Computed values

With rev-vdW-DF2, we obtain for cyclo[C(C(C)(CH₃))CHCHC(CO)CHCH]* on Ru(101̄1) a minimum bond length from adsorbed-species carbon to surface ruthenium of 2.02 Å, a minimum bond length from adsorbed-species oxygen to surface ruthenium of 2.10 Å, a d_max(C-C) within the adsorbate of 1.51 Å and a C-O bond length of the adsorbed species of 1.37 Å.